Relaxed structures from a DFT study of these cases, among others:
- the reaction 1/2 F2(g) → F(surface) on initially bare Rh(100), after adsorbing 0.9 F per nm²
- the reaction F(g) → F(surface) on initially bare Rh(100), after adsorbing 0.9 F per nm²
- the reaction HF(g) → F(surface) + 1/2 H2(g) on initially bare Rh(100), after adsorbing 0.9 F per nm²
- the removal of one surface atom as Rh(g) on initially bare Rh(100), after adsorbing 0.9 F per nm²
- the removal of one surface atom as Rh(g) on bare Rh(100)
- the reaction 1/2 F2(g) → F(surface) on initially bare Rh(100), after adsorbing 3.5 F per nm²
- the reaction F(g) → F(surface) on initially bare Rh(100), after adsorbing 3.5 F per nm²
- the reaction HF(g) → F(surface) + 1/2 H2(g) on initially bare Rh(100), after adsorbing 3.5 F per nm²

They can include metastable forms and reference structures, such as a clean host or a free molecule. Learned potentials proposed many of the starting structures, and made any amorphous part.

The surface at one coverage (FRh80), relaxed in r2SCAN+rVV10 with the first 32 atoms held:
81
Lattice="10.7142 0 0 0 10.7142 0 0 0 27" pbc="T T F"
Rh 1.339 1.339 2
Rh 4.018 1.339 2
Rh 6.696 1.339 2
Rh 9.375 1.339 2
Rh 1.339 4.018 2
Rh 4.018 4.018 2
Rh 6.696 4.018 2
Rh 9.375 4.018 2
Rh 1.339 6.696 2
Rh 4.018 6.696 2
Rh 6.696 6.696 2
Rh 9.375 6.696 2
Rh 1.339 9.375 2
Rh 4.018 9.375 2
Rh 6.696 9.375 2
Rh 9.375 9.375 2
Rh 0 0 3.894
Rh 2.679 0 3.894
Rh 5.357 0 3.894
Rh 8.036 0 3.894
Rh 0 2.679 3.894
Rh 2.679 2.679 3.894
Rh 5.357 2.679 3.894
Rh 8.036 2.679 3.894
Rh 0 5.357 3.894
Rh 2.679 5.357 3.894
Rh 5.357 5.357 3.894
Rh 8.036 5.357 3.894
Rh 0 8.036 3.894
Rh 2.679 8.036 3.894
Rh 5.357 8.036 3.894
Rh 8.036 8.036 3.894
Rh 1.339 1.343 5.788
Rh 4.019 1.343 5.788
Rh 6.7 1.338 5.781
Rh 9.372 1.338 5.781
Rh 1.343 4.017 5.79
Rh 4.015 4.017 5.79
Rh 6.694 4.017 5.79
Rh 9.378 4.017 5.79
Rh 1.339 6.691 5.789
Rh 4.018 6.691 5.789
Rh 6.7 6.697 5.781
Rh 9.372 6.697 5.781
Rh 1.339 9.374 5.783
Rh 4.019 9.374 5.783
Rh 6.698 9.375 5.787
Rh 9.374 9.374 5.787
Rh 5.362 0.001 7.685
Rh 8.036 0 7.692
Rh 10.71 0.001 7.685
Rh 0.012 2.687 7.707
Rh 2.679 2.675 7.71
Rh 5.345 2.687 7.708
Rh 8.036 2.675 7.688
Rh 0.011 5.35 7.706
Rh 2.679 5.359 7.71
Rh 5.346 5.35 7.706
Rh 8.036 5.36 7.688
Rh 2.679 8.037 7.688
Rh 5.362 8.034 7.685
Rh 8.036 8.036 7.692
Rh 10.71 8.034 7.685
Rh 2.679 10.712 7.688
Rh 1.331 1.316 9.499
Rh 4.026 1.316 9.499
Rh 6.702 1.335 9.507
Rh 9.37 1.336 9.507
Rh 6.717 4.019 9.505
Rh 9.355 4.019 9.505
Rh 1.33 6.718 9.499
Rh 4.027 6.718 9.499
Rh 6.702 6.701 9.507
Rh 9.369 6.701 9.507
Rh 1.339 9.375 9.502
Rh 4.018 9.375 9.502
Rh 6.696 9.375 9.505
Rh 9.376 9.375 9.505
Rh 1.267 4.016 9.574
Rh 4.091 4.016 9.574
F 2.679 4.031 11.109

The surface at one coverage (F4Rh80), relaxed in r2SCAN+rVV10 with the first 32 atoms held:
84
Lattice="10.7142 0 0 0 10.7142 0 0 0 27" pbc="T T F"
Rh 1.339 1.339 2
Rh 4.018 1.339 2
Rh 6.696 1.339 2
Rh 9.375 1.339 2
Rh 1.339 4.018 2
Rh 4.018 4.018 2
Rh 6.696 4.018 2
Rh 9.375 4.018 2
Rh 1.339 6.696 2
Rh 4.018 6.696 2
Rh 6.696 6.696 2
Rh 9.375 6.696 2
Rh 1.339 9.375 2
Rh 4.018 9.375 2
Rh 6.696 9.375 2
Rh 9.375 9.375 2
Rh 0 0 3.894
Rh 2.679 0 3.894
Rh 5.357 0 3.894
Rh 8.036 0 3.894
Rh 0 2.679 3.894
Rh 2.679 2.679 3.894
Rh 5.357 2.679 3.894
Rh 8.036 2.679 3.894
Rh 0 5.357 3.894
Rh 2.679 5.357 3.894
Rh 5.357 5.357 3.894
Rh 8.036 5.357 3.894
Rh 0 8.036 3.894
Rh 2.679 8.036 3.894
Rh 5.357 8.036 3.894
Rh 8.036 8.036 3.894
Rh 1.339 1.346 5.774
Rh 4.018 1.346 5.774
Rh 6.696 1.346 5.774
Rh 9.375 1.346 5.774
Rh 1.339 4.011 5.774
Rh 4.018 4.011 5.774
Rh 6.696 4.011 5.774
Rh 9.375 4.011 5.774
Rh 1.339 6.696 5.796
Rh 4.018 6.696 5.796
Rh 6.696 6.696 5.796
Rh 9.375 6.696 5.796
Rh 1.339 9.375 5.796
Rh 4.018 9.375 5.796
Rh 6.696 9.375 5.796
Rh 9.375 9.375 5.796
Rh 0 2.679 7.671
Rh 2.679 2.679 7.671
Rh 5.357 2.679 7.671
Rh 8.036 2.679 7.671
Rh 0 5.37 7.706
Rh 2.679 5.37 7.706
Rh 5.357 5.37 7.706
Rh 8.036 5.37 7.706
Rh 0 8.036 7.701
Rh 2.678 8.036 7.701
Rh 5.357 8.036 7.701
Rh 8.036 8.036 7.701
Rh 0 10.701 7.706
Rh 2.679 10.701 7.706
Rh 5.357 10.701 7.706
Rh 8.036 10.701 7.706
Rh 1.339 1.373 9.501
Rh 4.018 1.372 9.501
Rh 6.696 1.372 9.501
Rh 9.375 1.372 9.501
Rh 1.34 3.985 9.501
Rh 4.018 3.984 9.501
Rh 6.697 3.984 9.501
Rh 9.375 3.984 9.501
Rh 1.339 6.601 9.549
Rh 4.017 6.601 9.549
Rh 6.696 6.601 9.549
Rh 9.374 6.601 9.549
Rh 1.339 9.47 9.548
Rh 4.018 9.47 9.548
Rh 6.696 9.47 9.548
Rh 9.375 9.47 9.548
F 1.34 8.036 11.021
F 4.019 8.036 11.021
F 6.697 8.036 11.021
F 9.376 8.036 11.021

The surface at one coverage (F8Rh80), relaxed in r2SCAN+rVV10 with the first 32 atoms held:
88
Lattice="10.7142 0 0 0 10.7142 0 0 0 27" pbc="T T F"
Rh 1.339 1.339 2
Rh 4.018 1.339 2
Rh 6.696 1.339 2
Rh 9.375 1.339 2
Rh 1.339 4.018 2
Rh 4.018 4.018 2
Rh 6.696 4.018 2
Rh 9.375 4.018 2
Rh 1.339 6.696 2
Rh 4.018 6.696 2
Rh 6.696 6.696 2
Rh 9.375 6.696 2
Rh 1.339 9.375 2
Rh 4.018 9.375 2
Rh 6.696 9.375 2
Rh 9.375 9.375 2
Rh 0 0 3.894
Rh 2.679 0 3.894
Rh 5.357 0 3.894
Rh 8.036 0 3.894
Rh 0 2.679 3.894
Rh 2.679 2.679 3.894
Rh 5.357 2.679 3.894
Rh 8.036 2.679 3.894
Rh 0 5.357 3.894
Rh 2.679 5.357 3.894
Rh 5.357 5.357 3.894
Rh 8.036 5.357 3.894
Rh 0 8.036 3.894
Rh 2.679 8.036 3.894
Rh 5.357 8.036 3.894
Rh 8.036 8.036 3.894
Rh 1.347 1.339 5.784
Rh 4.01 1.339 5.784
Rh 6.705 1.339 5.784
Rh 9.367 1.339 5.784
Rh 1.347 4.018 5.784
Rh 4.01 4.018 5.784
Rh 6.705 4.018 5.784
Rh 9.367 4.018 5.784
Rh 1.347 6.697 5.784
Rh 4.01 6.697 5.784
Rh 6.705 6.697 5.784
Rh 9.367 6.697 5.784
Rh 1.347 9.375 5.784
Rh 4.01 9.375 5.784
Rh 6.705 9.375 5.784
Rh 9.367 9.375 5.784
Rh 0 0 7.706
Rh 2.679 0 7.676
Rh 5.357 0 7.706
Rh 8.036 0 7.676
Rh 0 2.679 7.706
Rh 2.679 2.679 7.676
Rh 5.357 2.679 7.706
Rh 8.036 2.679 7.676
Rh 0 5.357 7.706
Rh 2.679 5.357 7.676
Rh 5.357 5.357 7.706
Rh 8.036 5.357 7.676
Rh 0 8.036 7.706
Rh 2.679 8.036 7.676
Rh 5.357 8.036 7.706
Rh 8.036 8.036 7.676
Rh 1.279 1.34 9.54
Rh 4.078 1.34 9.54
Rh 6.636 1.34 9.54
Rh 9.435 1.34 9.54
Rh 1.279 4.019 9.54
Rh 4.078 4.018 9.54
Rh 6.636 4.019 9.54
Rh 9.435 4.018 9.54
Rh 1.279 6.697 9.54
Rh 4.078 6.697 9.54
Rh 6.636 6.697 9.54
Rh 9.435 6.697 9.54
Rh 1.279 9.376 9.54
Rh 4.078 9.375 9.54
Rh 6.636 9.376 9.54
Rh 9.435 9.375 9.54
F 2.678 1.337 11.034
F 8.036 1.338 11.034
F 2.678 4.014 11.034
F 8.036 4.016 11.034
F 2.678 6.695 11.034
F 8.036 6.695 11.034
F 2.678 9.374 11.034
F 8.036 9.372 11.034

The surface at one coverage (F12Rh80), relaxed in r2SCAN+rVV10 with the first 32 atoms held:
92
Lattice="10.7142 0 0 0 10.7142 0 0 0 27" pbc="T T F"
Rh 1.339 1.339 2
Rh 4.018 1.339 2
Rh 6.696 1.339 2
Rh 9.375 1.339 2
Rh 1.339 4.018 2
Rh 4.018 4.018 2
Rh 6.696 4.018 2
Rh 9.375 4.018 2
Rh 1.339 6.696 2
Rh 4.018 6.696 2
Rh 6.696 6.696 2
Rh 9.375 6.696 2
Rh 1.339 9.375 2
Rh 4.018 9.375 2
Rh 6.696 9.375 2
Rh 9.375 9.375 2
Rh 0 0 3.894
Rh 2.679 0 3.894
Rh 5.357 0 3.894
Rh 8.036 0 3.894
Rh 0 2.679 3.894
Rh 2.679 2.679 3.894
Rh 5.357 2.679 3.894
Rh 8.036 2.679 3.894
Rh 0 5.357 3.894
Rh 2.679 5.357 3.894
Rh 5.357 5.357 3.894
Rh 8.036 5.357 3.894
Rh 0 8.036 3.894
Rh 2.679 8.036 3.894
Rh 5.357 8.036 3.894
Rh 8.036 8.036 3.894
Rh 1.345 1.34 5.765
Rh 4.02 1.345 5.786
Rh 6.69 1.339 5.802
Rh 9.371 1.332 5.78
Rh 1.343 4.025 5.78
Rh 4.024 4.018 5.802
Rh 6.694 4.012 5.786
Rh 9.37 4.017 5.765
Rh 1.341 6.696 5.774
Rh 4.011 6.689 5.787
Rh 6.691 6.696 5.79
Rh 9.384 6.702 5.779
Rh 1.33 9.37 5.779
Rh 4.023 9.376 5.79
Rh 6.704 9.382 5.787
Rh 9.373 9.375 5.774
Rh 5.383 0.01 7.713
Rh 10.688 0.009 7.671
Rh 0 2.679 7.669
Rh 2.711 2.674 7.672
Rh 8.003 2.683 7.672
Rh 0.027 5.348 7.671
Rh 5.331 5.346 7.713
Rh 2.691 5.367 7.701
Rh 8.021 5.368 7.671
Rh 0 8.036 7.662
Rh 2.668 8.03 7.704
Rh 5.357 8.035 7.67
Rh 8.047 8.041 7.704
Rh 2.693 10.703 7.671
Rh 8.024 10.704 7.702
Rh 5.357 2.678 7.754
Rh 1.248 1.345 9.508
Rh 9.476 1.362 9.512
Rh 1.239 3.995 9.512
Rh 9.466 4.011 9.508
Rh 6.798 6.699 9.508
Rh 9.302 6.684 9.503
Rh 1.412 9.387 9.503
Rh 3.916 9.373 9.508
Rh 3.942 1.321 9.588
Rh 6.758 1.337 9.586
Rh 3.956 4.021 9.586
Rh 6.772 4.037 9.589
Rh 1.286 6.7 9.598
Rh 4.046 6.715 9.591
Rh 6.669 9.357 9.591
Rh 9.428 9.371 9.598
F 5.353 1.343 11.048
F 5.361 4.014 11.048
F 5.506 6.693 11.048
F 5.208 9.378 11.048
F 2.508 1.225 11.085
F 8.196 1.323 11.07
F 2.518 4.034 11.07
F 8.206 4.132 11.085
F 10.562 6.599 11.084
F 2.668 6.844 11.089
F 8.046 9.227 11.089
F 0.152 9.47 11.084

The surface at one coverage (F16Rh80), relaxed in r2SCAN+rVV10 with the first 32 atoms held:
96
Lattice="10.7142 0 0 0 10.7142 0 0 0 27" pbc="T T F"
Rh 1.339 1.339 2
Rh 4.018 1.339 2
Rh 6.696 1.339 2
Rh 9.375 1.339 2
Rh 1.339 4.018 2
Rh 4.018 4.018 2
Rh 6.696 4.018 2
Rh 9.375 4.018 2
Rh 1.339 6.696 2
Rh 4.018 6.696 2
Rh 6.696 6.696 2
Rh 9.375 6.696 2
Rh 1.339 9.375 2
Rh 4.018 9.375 2
Rh 6.696 9.375 2
Rh 9.375 9.375 2
Rh 0 0 3.894
Rh 2.679 0 3.894
Rh 5.357 0 3.894
Rh 8.036 0 3.894
Rh 0 2.679 3.894
Rh 2.679 2.679 3.894
Rh 5.357 2.679 3.894
Rh 8.036 2.679 3.894
Rh 0 5.357 3.894
Rh 2.679 5.357 3.894
Rh 5.357 5.357 3.894
Rh 8.036 5.357 3.894
Rh 0 8.036 3.894
Rh 2.679 8.036 3.894
Rh 5.357 8.036 3.894
Rh 8.036 8.036 3.894
Rh 1.339 1.339 5.781
Rh 4.018 1.339 5.781
Rh 6.696 1.339 5.781
Rh 9.375 1.339 5.781
Rh 1.339 4.018 5.781
Rh 4.018 4.018 5.781
Rh 6.696 4.018 5.781
Rh 9.375 4.018 5.781
Rh 1.339 6.696 5.781
Rh 4.018 6.696 5.781
Rh 6.696 6.696 5.781
Rh 9.375 6.696 5.781
Rh 1.339 9.375 5.781
Rh 4.018 9.375 5.781
Rh 6.696 9.375 5.781
Rh 9.375 9.375 5.781
Rh 2.678 0.047 7.685
Rh 8.036 0.047 7.685
Rh 0 2.631 7.685
Rh 5.357 2.631 7.685
Rh 2.679 2.726 7.685
Rh 8.036 2.726 7.685
Rh 0 5.31 7.685
Rh 5.357 5.31 7.685
Rh 2.678 5.404 7.685
Rh 8.036 5.404 7.685
Rh 0 7.989 7.685
Rh 5.357 7.989 7.685
Rh 2.679 8.083 7.685
Rh 8.036 8.083 7.685
Rh 0 10.667 7.685
Rh 5.357 10.667 7.685
Rh 1.339 1.339 9.557
Rh 4.018 1.339 9.557
Rh 6.696 1.339 9.557
Rh 9.375 1.339 9.557
Rh 1.339 4.018 9.557
Rh 4.018 4.018 9.557
Rh 6.696 4.018 9.557
Rh 9.375 4.018 9.557
Rh 1.339 6.696 9.557
Rh 4.018 6.696 9.557
Rh 6.696 6.696 9.557
Rh 9.375 6.696 9.557
Rh 1.339 9.375 9.557
Rh 4.018 9.375 9.557
Rh 6.696 9.375 9.557
Rh 9.375 9.375 9.557
F 2.678 0.959 11.035
F 8.036 0.959 11.035
F 0 1.721 11.035
F 5.357 1.721 11.035
F 2.678 3.637 11.035
F 8.036 3.637 11.035
F 0 4.399 11.035
F 5.357 4.399 11.035
F 2.678 6.316 11.035
F 8.036 6.316 11.035
F 0 7.078 11.035
F 5.357 7.078 11.035
F 2.678 8.994 11.035
F 8.036 8.994 11.035
F 0 9.756 11.035
F 5.357 9.756 11.035

The surface at one coverage (F24Rh80, net moment 2 μB), relaxed in r2SCAN+rVV10 with the first 32 atoms held:
104
Lattice="10.7142 0 0 0 10.7142 0 0 0 27" pbc="T T F"
Rh 1.339 1.339 2
Rh 4.018 1.339 2
Rh 6.696 1.339 2
Rh 9.375 1.339 2
Rh 1.339 4.018 2
Rh 4.018 4.018 2
Rh 6.696 4.018 2
Rh 9.375 4.018 2
Rh 1.339 6.696 2
Rh 4.018 6.696 2
Rh 6.696 6.696 2
Rh 9.375 6.696 2
Rh 1.339 9.375 2
Rh 4.018 9.375 2
Rh 6.696 9.375 2
Rh 9.375 9.375 2
Rh 0 0 3.894
Rh 2.679 0 3.894
Rh 5.357 0 3.894
Rh 8.036 0 3.894
Rh 0 2.679 3.894
Rh 2.679 2.679 3.894
Rh 5.357 2.679 3.894
Rh 8.036 2.679 3.894
Rh 0 5.357 3.894
Rh 2.679 5.357 3.894
Rh 5.357 5.357 3.894
Rh 8.036 5.357 3.894
Rh 0 8.036 3.894
Rh 2.679 8.036 3.894
Rh 5.357 8.036 3.894
Rh 8.036 8.036 3.894
Rh 1.346 1.345 5.803
Rh 4.008 1.346 5.774
Rh 6.676 1.337 5.753
Rh 9.385 1.335 5.764
Rh 1.349 4.024 5.774
Rh 4.011 4.024 5.803
Rh 6.686 4.014 5.764
Rh 9.395 4.016 5.753
Rh 1.346 6.703 5.803
Rh 4.008 6.703 5.774
Rh 6.676 6.694 5.753
Rh 9.385 6.692 5.764
Rh 1.349 9.381 5.774
Rh 4.011 9.381 5.803
Rh 6.686 9.371 5.764
Rh 9.395 9.373 5.753
Rh 8.035 0 7.598
Rh 8.036 2.678 7.598
Rh 8.035 5.357 7.598
Rh 8.036 8.036 7.598
Rh 2.671 0.025 7.721
Rh 5.381 0.015 7.73
Rh 2.687 2.704 7.721
Rh 5.382 2.654 7.728
Rh 10.69 2.694 7.73
Rh 10.689 5.332 7.728
Rh 2.671 5.382 7.721
Rh 5.381 5.372 7.73
Rh 5.382 8.011 7.728
Rh 2.687 8.061 7.721
Rh 10.69 8.051 7.73
Rh 10.689 10.689 7.728
Rh 9.284 1.306 9.357
Rh 6.787 3.985 9.357
Rh 9.284 6.663 9.357
Rh 6.787 9.342 9.357
Rh 1.265 1.339 9.525
Rh 4.092 4.018 9.526
Rh 1.265 6.696 9.525
Rh 4.092 9.375 9.525
Rh 4.162 1.346 9.564
Rh 1.194 4.024 9.564
Rh 4.162 6.703 9.564
Rh 1.194 9.382 9.564
F 8.012 0.092 10.505
F 8.059 2.77 10.505
F 8.012 5.449 10.505
F 8.059 8.127 10.505
F 2.673 1.292 10.981
F 5.655 1.634 11.029
F 2.684 3.97 10.981
F 10.416 4.312 11.029
F 2.672 6.649 10.981
F 5.655 6.991 11.029
F 2.684 9.327 10.981
F 10.416 9.67 11.029
F 10.325 1.695 11.268
F 5.746 4.373 11.268
F 10.325 7.052 11.268
F 5.747 9.731 11.268
Rh 6.836 0.445 12.113
Rh 9.235 3.124 12.113
Rh 6.836 5.802 12.113
Rh 9.235 8.481 12.113
F 7.967 1.866 12.978
F 8.104 4.545 12.978
F 7.967 7.223 12.978
F 8.104 9.902 12.978
F 5.704 0.572 13.563
F 10.367 3.251 13.563
F 5.704 5.929 13.563
F 10.367 8.608 13.563

The surface at one coverage (F32Rh80, net moment 6.1 μB), relaxed in r2SCAN+rVV10 with the first 32 atoms held:
112
Lattice="10.7142 0 0 0 10.7142 0 0 0 27" pbc="T T F"
Rh 1.339 1.339 2
Rh 4.018 1.339 2
Rh 6.696 1.339 2
Rh 9.375 1.339 2
Rh 1.339 4.018 2
Rh 4.018 4.018 2
Rh 6.696 4.018 2
Rh 9.375 4.018 2
Rh 1.339 6.696 2
Rh 4.018 6.696 2
Rh 6.696 6.696 2
Rh 9.375 6.696 2
Rh 1.339 9.375 2
Rh 4.018 9.375 2
Rh 6.696 9.375 2
Rh 9.375 9.375 2
Rh 0 0 3.894
Rh 2.679 0 3.894
Rh 5.357 0 3.894
Rh 8.036 0 3.894
Rh 0 2.679 3.894
Rh 2.679 2.679 3.894
Rh 5.357 2.679 3.894
Rh 8.036 2.679 3.894
Rh 0 5.357 3.894
Rh 2.679 5.357 3.894
Rh 5.357 5.357 3.894
Rh 8.036 5.357 3.894
Rh 0 8.036 3.894
Rh 2.679 8.036 3.894
Rh 5.357 8.036 3.894
Rh 8.036 8.036 3.894
Rh 1.353 1.345 5.754
Rh 4.025 1.335 5.795
Rh 6.692 1.345 5.808
Rh 9.376 1.334 5.78
Rh 1.342 4.018 5.756
Rh 4.033 4.018 5.786
Rh 6.686 4.016 5.795
Rh 9.365 4.017 5.772
Rh 1.355 6.692 5.752
Rh 4.027 6.699 5.791
Rh 6.689 6.691 5.805
Rh 9.377 6.702 5.777
Rh 1.342 9.377 5.757
Rh 4.026 9.374 5.787
Rh 6.684 9.376 5.816
Rh 9.356 9.375 5.764
Rh 0.086 2.672 7.64
Rh 0.085 5.367 7.634
Rh 0.037 8.047 7.623
Rh 0.037 10.703 7.625
Rh 2.617 0.007 7.728
Rh 5.313 0.014 7.694
Rh 2.612 2.678 7.697
Rh 5.305 2.683 7.689
Rh 8.14 2.675 7.695
Rh 2.608 5.358 7.698
Rh 5.301 5.356 7.687
Rh 8.144 5.356 7.683
Rh 2.615 8.03 7.732
Rh 5.31 8.025 7.692
Rh 8.161 8.042 7.677
Rh 8.165 10.705 7.683
F 6.732 2.669 9.207
F 6.739 5.374 9.19
F 6.771 8.078 9.178
F 6.774 10.682 9.176
Rh 9.496 1.331 9.398
Rh 3.871 1.369 9.444
Rh 3.852 4.017 9.426
Rh 9.466 4.02 9.383
Rh 3.864 6.674 9.44
Rh 9.479 6.713 9.386
Rh 1.237 9.36 9.454
Rh 3.902 9.378 9.465
F 10.575 0.005 10.799
F 10.271 8.122 10.803
F 4.887 0.018 11.014
F 4.83 2.704 11.035
F 10.344 2.713 11.002
F 4.899 5.38 10.981
F 10.346 5.391 10.954
F 4.837 8.065 11.027
F 2.337 6.657 11.739
F 7.679 6.882 11.691
F 7.628 9.356 11.739
F 2.36 1.313 11.806
F 7.692 1.509 11.774
F 7.661 3.985 11.75
F 2.321 4.171 11.791
F 2.285 9.524 11.828
Rh 9.079 8.141 12.413
Rh 0.88 0.107 12.513
Rh 6.208 2.737 12.475
Rh 9.079 2.768 12.521
Rh 0.877 5.437 12.487
Rh 3.736 5.412 12.55
Rh 6.218 8.094 12.459
Rh 3.739 0.052 12.597
F 10.358 6.822 13.242
F 10.335 1.437 13.331
F 4.97 4.058 13.349
F 10.321 4.127 13.33
F 5.014 6.737 13.332
F 10.302 9.491 13.261
F 5.011 1.389 13.366
F 4.987 9.403 13.37
F 7.641 2.778 13.909
F 2.281 5.457 13.946
F 7.689 8.102 13.855
F 2.264 0.099 13.998

The surface at one coverage (F32Rh80, net moment 6.2 μB), relaxed in r2SCAN+rVV10 with the first 32 atoms held:
112
Lattice="10.7142 0 0 0 10.7142 0 0 0 27" pbc="T T F"
Rh 1.339 1.339 2
Rh 4.018 1.339 2
Rh 6.696 1.339 2
Rh 9.375 1.339 2
Rh 1.339 4.018 2
Rh 4.018 4.018 2
Rh 6.696 4.018 2
Rh 9.375 4.018 2
Rh 1.339 6.696 2
Rh 4.018 6.696 2
Rh 6.696 6.696 2
Rh 9.375 6.696 2
Rh 1.339 9.375 2
Rh 4.018 9.375 2
Rh 6.696 9.375 2
Rh 9.375 9.375 2
Rh 0 0 3.894
Rh 2.679 0 3.894
Rh 5.357 0 3.894
Rh 8.036 0 3.894
Rh 0 2.679 3.894
Rh 2.679 2.679 3.894
Rh 5.357 2.679 3.894
Rh 8.036 2.679 3.894
Rh 0 5.357 3.894
Rh 2.679 5.357 3.894
Rh 5.357 5.357 3.894
Rh 8.036 5.357 3.894
Rh 0 8.036 3.894
Rh 2.679 8.036 3.894
Rh 5.357 8.036 3.894
Rh 8.036 8.036 3.894
Rh 1.353 1.344 5.754
Rh 4.025 1.335 5.795
Rh 6.692 1.345 5.808
Rh 9.376 1.334 5.78
Rh 1.342 4.018 5.756
Rh 4.032 4.018 5.786
Rh 6.686 4.016 5.795
Rh 9.365 4.017 5.772
Rh 1.356 6.692 5.752
Rh 4.027 6.699 5.792
Rh 6.689 6.691 5.805
Rh 9.377 6.702 5.777
Rh 1.343 9.377 5.757
Rh 4.026 9.374 5.787
Rh 6.684 9.376 5.816
Rh 9.356 9.375 5.764
Rh 0.086 2.672 7.64
Rh 0.085 5.367 7.634
Rh 0.036 8.047 7.622
Rh 0.037 10.703 7.625
Rh 2.617 0.006 7.729
Rh 5.313 0.014 7.694
Rh 2.612 2.678 7.697
Rh 5.305 2.683 7.689
Rh 8.14 2.675 7.695
Rh 2.609 5.358 7.698
Rh 5.301 5.356 7.686
Rh 8.144 5.356 7.684
Rh 2.615 8.031 7.733
Rh 5.31 8.025 7.692
Rh 8.16 8.041 7.678
Rh 8.165 10.705 7.683
F 6.732 2.669 9.207
F 6.739 5.374 9.19
F 6.771 8.078 9.179
F 6.774 10.682 9.176
Rh 9.496 1.331 9.398
Rh 3.871 1.369 9.444
Rh 3.851 4.017 9.426
Rh 9.466 4.02 9.383
Rh 3.864 6.674 9.441
Rh 9.479 6.713 9.387
Rh 1.237 9.36 9.455
Rh 3.903 9.378 9.465
F 10.575 0.005 10.799
F 10.271 8.122 10.803
F 4.887 0.019 11.016
F 4.829 2.704 11.036
F 10.344 2.713 11.002
F 4.899 5.379 10.981
F 10.345 5.391 10.954
F 4.836 8.064 11.028
F 2.336 6.657 11.74
F 7.678 6.882 11.692
F 7.627 9.355 11.739
F 2.359 1.313 11.807
F 7.691 1.509 11.775
F 7.66 3.985 11.75
F 2.32 4.17 11.792
F 2.284 9.524 11.829
Rh 9.078 8.14 12.413
Rh 0.879 0.107 12.513
Rh 6.207 2.738 12.476
Rh 9.078 2.768 12.521
Rh 0.876 5.437 12.488
Rh 3.735 5.412 12.55
Rh 6.217 8.094 12.461
Rh 3.738 0.053 12.598
F 10.357 6.822 13.242
F 10.334 1.437 13.33
F 10.32 4.127 13.33
F 5.013 6.737 13.334
F 10.301 9.491 13.26
F 5.01 1.39 13.367
F 4.969 4.058 13.35
F 4.986 9.404 13.372
F 7.641 2.776 13.909
F 2.28 5.456 13.946
F 7.688 8.102 13.856
F 2.262 0.1 13.999
